ligand redistribution NiCl$_2$(g) + AlH(CH$_3$)$_2$(g) → NiHCl(g) + Al(CH$_3$)$_2$Cl(g); ωB97X-D3(BJ); Ni-H distance (new bond in the first product) 1.52 Å; Ni-H Mayer bond order (new bond in the first product) 0.96; Hirshfeld charge on the Ni in the first product 0.42 e; Al-Cl distance (new bond in the second product) 2.11 Å; Al-Cl Mayer bond order (new bond in the second product) 1.14; Hirshfeld charge on the Al in the second product 0.58 e